When the (11-20) face of YLuO<sub>3</sub> (space group P3m1, No. 156) (3.6 Å film) is calculated with SevenNet-0 (machine-learned potential), the surface energy γ is 1.20 J m-2.
We ran r²SCAN on a neutral C-on-Si antisite in 2H-SiC (space group P63mc) (under -0.75% of biaxial strain in the (0001) plane, 36-atom cell) and found that its calculated largest energy gap near the Fermi level is 2.553 eV and its calculated E<sub>LUMO</sub> − E<sub>HOMO</sub> is 2.553 eV. In experiments on undoped SiC (2H, P63mc), the band gap is 3.3 eV (indirect).
When the (11-20) surface of AlZr (space group P-6m2) (6.1 Å film) is calculated with SevenNet-0 (machine-learned potential) (remark: doubtful), the surface energy γ is 1.51 J m-2.
When a two-dimensional (2D) nanosheet of FeNiCr<sub>2</sub>O<sub>8</sub> is calculated with PBEsol, the work function φ is 7.10 eV.